First-principles data

Compound	Symmetry	System	Method	Substitution energy E_sub [eV]
MnRu4FeGa2	P4/mmm, no. 123	Zn-on-Ga substitution (Zn_{Ga}) (site 1 of 2), 1 out of 8	r²SCAN+rVV10	1.03